HSE06 hybrid DFT predicts that the point defect N_O (site 3 of 4) in ZrSrGe2O7 (C2) (1-in-21 replacement) has a unit-cell parameter a of 7.202 angstrom, a unit cell dimension b of 8.960 angstrom, a unit-cell edge length c of 4.873 angstrom, a mean distance between the dopant and the closest atom of 1.815 angstrom and a change in cell volume per atom of 0.752 %. r2SCAN meta-GGA predicts that the point defect N_P in Ba4P2S (I41/amd) (1-in-8 replacement) has a unit-cell parameter a of 9.456 angstrom, a unit-cell edge length c of 12.75 angstrom, a ⟨d⟩ from the doped site to its 6 NNs of 2.876 angstrom and a change in cell volume per atom of -4.142 %. r2SCAN meta-GGA predicts that Al3IrLa (I4mm) has a unit-cell parameter a of 4.300 angstrom, a unit-cell edge length c of 10.91 angstrom, a mass per unit volume of 6.787 g/cm3, a mean NN distance of 2.623 angstrom and a minimum nearest-neighbour distance of 2.460 angstrom. HSE06 hybrid DFT gives the point defect I_Br (site 2 of 2) in Cs4HClBr2 (P2/m) (1-in-8 replacement) a unit-cell parameter a of 8.689 angstrom, a unit cell dimension b of 5.017 angstrom, a unit-cell edge length c of 8.732 angstrom, a ⟨d⟩ from the doped site to its 6 NNs of 3.806 angstrom and a change in cell volume per atom of 0.994 %. r2SCAN meta-GGA gives Ru6Mo (C2/m) a unit-cell parameter a of 8.543 angstrom, a unit cell dimension b of 3.802 angstrom, a unit-cell edge length c of 6.027 angstrom, a mass per unit volume of 12.04 g/cm3, a mean NN distance of 2.671 angstrom and a conventional unit cell angle β of 98.09 °. r2SCAN meta-GGA gives the point defect Fe_Sc in discandium carbide (P-3m1) (1-in-18 replacement) a unit-cell parameter a of 3.312 angstrom and a change in cell volume per atom of -1.975 %. r2SCAN meta-GGA predicts that AlRhRuTi (F-43m) has a unit-cell parameter a of 6.048 angstrom, a mass per unit volume of 8.373 g/cm3, a mean NN distance of 2.619 angstrom and a minimum nearest-neighbour distance of 2.619 angstrom. r2SCAN meta-GGA gives Sn3ScMg2 (Cmmm) a unit-cell parameter a of 4.513 angstrom, a unit cell dimension b of 14.46 angstrom, a unit-cell edge length c of 4.217 angstrom, a mass per unit volume of 5.428 g/cm3, a mean NN distance of 3.088 angstrom and a minimum nearest-neighbour distance of 3.088 angstrom.